DFT results

| Crystal | Symmetry | Theory | Calculated E_g (direct) [eV] |
|---|---|---|---|
| monoclinic SbAsTeSe2 | Cm, No. 8 | ωB97X | 4.281 |